Calculations on U2Rh3Si5 in Ibam with r²SCAN yield a magnetization M of 0.00 μB per atom.